At the RPA@r2SCAN level, the hafnium vanadium carbide Hf3VC4 [Pm-3m] shows a mixing energy relative to HfC and VC in the Fm-3m structure of 104.8 meV/atom.